First-principles data

AgIn (P-6m2) by r²SCAN -> lowest optical phonon at the zone centre (negative if imaginary) 70.56 cm⁻¹
cubic Li3Bi (Fm-3m), +1.2% biaxial strain in the (001) plane by PBE+D3(BJ) -> lowest optical phonon at the zone centre (negative if imaginary) 180.5 cm⁻¹
orthorhombic ordered In0.4Ga0.4Al0.2As (Imm2, orthorhombic), (001)-plane biaxial strain: +1.2% by PBEsol -> lattice constant a 4.172 Å, lattice constant b 4.176 Å, lattice constant c 28.85 Å, density 5.091 g/cm³, mean distance to the nearest neighbour 2.510 Å, shortest distance from As to its first shell of neighbours 2.479 Å
elemental silicon-XII, (0001)-plane biaxial strain: +0.5% by PBEsol -> energy relative to the unstrained cell 0.516 meV/atom, mean in-plane stress, positive in tension 0.996 GPa